crystal & system & method & remark & optical transition level for charge +1 → 0 above E$_V$ of 4H-SiC [eV] & E$_{relax}$ after vertical transition (+1 → 0) [eV] & ΔQ = (Σ m$_i$ ΔR_i²)^½ between charge states +1 and 0 [amu^½ Å] \\
\hline
C on Si's site near the interface of SiO2 on 4H-SiC(11-20) & 0.6 Å into the amorphous SiO2 from interface 2, at a site bonded to 1 C + 3 O & HSE06 & one site in one model; a metastable level; this method missed its lab check; includes rebonding & 1.76 & 1.52 & 6.0 \\